{"formula": "MgScAu2", "sg": "Fm-3m", "xc": "r2SCAN-L", "volume [Å³ per atom]": 18.6}
{"formula": "CaAg2Sn3", "sg": "P6/mmm", "xc": "HSEsol", "volume [Å³ per atom]": 24.9}
{"formula": "trigonal GeSe₃Sr₂", "sg": "P3̄m1", "xc": "PBEsol", "volume [Å³ per atom]": 27.2}
{"formula": "tetragonal As₂GeSnTe₄Ti₄", "sg": "I4̄2m", "xc": "HSE06+D3(BJ)", "volume [Å³ per atom]": 18.9}
{"formula": "rhombohedral Ge₂IrSr", "sg": "R3̄m", "xc": "HSE06", "volume [Å³ per atom]": 21.2}
{"formula": "monoclinic InLaRb₂S₄", "sg": "P2/m", "xc": "r²SCAN", "volume [Å³ per atom]": 28.3}
{"formula": "rhombohedral Mg₂S₃TeZn₂", "sg": "R3m", "xc": "r²SCAN", "volume [Å³ per atom]": 23.4}
{"formula": "rhombohedral Br₆CdTi", "sg": "R3̄", "xc": "HSE06", "volume [Å³ per atom]": 28.8}
{"formula": "hexagonal AlInZn₃", "sg": "P6₃mc", "xc": "r²SCAN", "volume [Å³ per atom]": 17.2}
{"formula": "tetragonal Al₂LaPt₂", "sg": "I4/mmm", "xc": "r²SCAN", "volume [Å³ per atom]": 19.7}
{"formula": "rhombohedral Cl₆KRb₂Sc", "sg": "R3̄", "xc": "PET-OMat-S (machine-learned potential)", "volume [Å³ per atom]": 32.6}
{"formula": "tetragonal AuLiPt₄Zn₆", "sg": "I4/mmm", "xc": "r²SCAN", "volume [Å³ per atom]": 14.3}